crystal & symmetry & functional & enthalpy of formation [eV per atom] \\
\hline
rhombohedral Mg2InGa3O8 & R-3m, rhombohedral & PBE+D3 & -2.14 \\